DFT results

A neutral vacant Lu site (Va_Lu) in Lu₂AlNbO₇ [Cm, no. 8] (33-atom cell, from the pure elements) was studied in r2SCAN+D3(BJ), where its formation energy equals 14.29 eV.

Within MACE-MPA-0 (machine-learned potential), neutral N at an interstitial site (Nᵢ) in TiPd₈ [I4/mmm, no. 139] (27-atom cell, Pd-rich) is found to have a formation energy of 0.63 eV.

Neutral N at an interstitial site (Nᵢ) in Sb₈Te₃ [C2/m, no. 12] (33-atom cell, Sb-rich) was studied in HSE06+D3(BJ) (remark: doubtful: it includes the strain energy of another functional's geometry), where its formation energy equals 2.62 eV.

Within PET-OMat-S (machine-learned potential), a neutral vacant Sn site (Va_Sn) (site 1 of 5) in Au₆AgSn₅ [Pm, no. 6] (24-atom cell, from the pure elements) is found to have a formation energy of 0.99 eV.

Within AM05, a neutral F vacancy (3-fold site) in BaSr2ZnF8 [P2/m] (36-atom cell, from the pure elements) (remark: doubtful: it includes the strain energy of another functional's geometry) is found to have a formation energy of 5.70 eV.

Within OFR2, a neutral vacant Mn site (Va_Mn) in Fr₂MnCl₄ [I4/mmm, no. 139] (28-atom cell, from the pure elements) (remark: doubtful: it includes the strain energy of another functional's geometry) is found to have a formation energy of 2.26 eV.

A neutral Si vacancy (site 4 of 8) in Si4C3Ge [Pm] (32-atom cell, from the pure elements) was studied in PBEsol, where its formation energy equals 0.96 eV.

A neutral Au-on-Mn antisite (Au_Mn) in MnAu₅Al [P4/mmm, no. 123] (28-atom cell, from the pure elements) was studied in rMS-RPBEl (remark: doubtful: it includes the strain energy of another functional's geometry), where its formation energy equals 0.89 eV.

A neutral V interstitial in TlMnVBr6 [P312] (27-atom cell, from the pure elements) was studied in r2SCAN+rVV10 (remark: doubtful: it includes the strain energy of another functional's geometry), where its formation energy equals -1.04 eV.

A neutral S vacancy (next to 1 Re and 2 Ta) in a sheet of TaMoReS6 (27-atom cell, from the pure elements) was studied in MACE-MPA-0 (machine-learned potential), where its formation energy equals 1.61 eV.

Within PBEsol, a neutral vacant Ni site (Va_Ni) (next to 4 Co, 2 Fe, 4 Ni and 2 Pd) in FeCo₂PdNi₄ [P4̄m2, no. 115] (32-atom cell, from the pure elements) is found to have a formation energy of 1.79 eV.

Within HSE06, a neutral vacant Ge site (Va_Ge) in Sc₄GeS₂ [P2₁/m, no. 11] (28-atom cell, from the pure elements) (remark: doubtful: it includes the strain energy of another functional's geometry) is found to have a formation energy of 2.90 eV.

Within PBEsol, neutral H at an interstitial site (Hᵢ) in ScTi₂Pt₉ [P4/mmm, no. 123] (24-atom cell, from the pure elements) is found to have a formation energy of 0.54 eV.

A neutral Cu-on-Zn antisite (Cu_Zn) (next to 4 Ir and 8 Zn) in Ir₂CuZn₅ [I4/mmm, no. 139] (32-atom cell, from the pure elements) was studied in vdW-DF-C09 (remark: doubtful: it includes the strain energy of another functional's geometry), where its formation energy equals 0.06 eV.

Within r²SCAN, a neutral vacant As site (Va_As) in Ba₂As [Fm3̄m, no. 225] (24-atom cell, As-rich) is found to have a formation energy of 4.05 eV.

A neutral Al-on-P antisite (Al_P) in InAlPAs [P4̄m2, no. 115] (32-atom cell, from the pure elements) was studied in LDA (remark: doubtful: it includes the strain energy of another functional's geometry), where its formation energy equals 2.84 eV.